We ran DFT (r2SCAN) on TaPaK₂O₆ [P4mm] and found that its E_f is -3.1 eV per atom.
We ran DFT (r2SCAN) on CaPd2Zn2 [I4/mmm] and found that its reflectance (λ = 450 nm) is 53 %, its reflectance (λ = 550 nm) is 67 %, its reflectance (λ = 633 nm) is 70 % and its reflectance (λ = 650 nm) is 71 %.